Simulation summary

| formula | space group | method | frequency of the lowest Γ-point optical mode (negative values denote imaginary frequencies) [cm⁻¹] |
|---|---|---|---|
| Zr2AuGa3 | R-3m | PET-OMat-S (machine-learned potential) | 40.38 |
| tetragonal cobalt aluminum germanide (Co₅Al₄Ge) | P4/mmm | PET-OMat-S (machine-learned potential) | 86.97 |
| tetragonal intermetallic Pt₃Ag₅ | P4/mmm | EAM (force field) | 34.55 |
| SrAgAsS4 | I-4 | SevenNet-0 (machine-learned potential) | 19.23 |